Compound; Space group; Case; Functional; Remark; E_form [eV/atom]; expt.
tetragonal Sr2BiTaO6; No. 87; -; DFT-LDA; -; -2.84; -
tetragonal ordered CdSe0.5Te0.5; No. 115; -; r²SCAN; doubtful: it includes the strain energy of another functional's geometry; -0.64; -
WMoO6; Amm2; -; rev-vdW-DF2; -; -2.14; -
rhombohedral Zr3Ge3N8; No. 166; -; SevenNet-0 (machine-learned potential); -; -0.64; -
trigonal CaAl2Si2; No. 164; -; GGA-PBE; -; -0.30; -
hexagonal TiReTe4; No. 187; -; GGA-PBE; doubtful: it includes the strain energy of another functional's geometry; -0.18; -
monoclinic LuAP (LuAlO3); No. 12; -; MACE-MPA-0 (machine-learned potential); -; -3.38; -
trigonal Cd3Hg3S5Se; No. 156; -; r²SCAN; -; -0.49; -
orthorhombic MnFeCO4; No. 62; -; PBE+U; -; -1.80; -
tetragonal ordered Ba0.5Sr0.5GeO3; No. 123; -; PBE+D3(BJ); -; -2.18; -
cubic Ca3GeAs; No. 221; -; GGA-PBE; -; -0.52; -
WMoS2Te2; P-6m2; -; r²SCAN; doubtful: it includes the strain energy of another functional's geometry; -0.43; -
cubic chromium disulfide (CrS2); No. 227; -; GGA-PBEsol; -; -0.56; -
GdAgGe2O6; C2/c; -; PBE+U; -; -2.31; -
rock-salt silver bromide; -; initial structure: P21/m; r2SCAN+D3(BJ)+SOC; -; -0.57; formation enthalpy -100.4 kJ/mol (298.15 K)
monoclinic ordered Ge0.25Si0.75O2; No. 5; -; WC; doubtful: it includes the strain energy of another functional's geometry; -2.54; -
trigonal WVS4; No. 164; -; optB86b-vdW; doubtful: it includes the strain energy of another functional's geometry; -1.02; -
rhombohedral Fe2Co4PbSi; No. 166; -; MACE-MPA-0 (machine-learned potential); -; -0.01; -
In2GaP3; Cmc21; -; DFT-LDA; doubtful: it includes the strain energy of another functional's geometry; -0.24; -
tetragonal MgAg2SiS4; No. 82; -; PBE+D3(BJ); doubtful: it includes the strain energy of another functional's geometry; -0.72; -
monoclinic CdSn3O4; No. 8; -; rev-vdW-DF2; -; -1.25; -
rhombohedral AuInCl4; No. 166; -; PBE+D3(BJ); -; -0.64; -
trigonal GaB5N5P; No. 156; -; r2SCAN+D3(BJ); -; -0.45; -
cubic In3O4; No. 227; -; MACE-MPA-0 (machine-learned potential); -; -1.58; -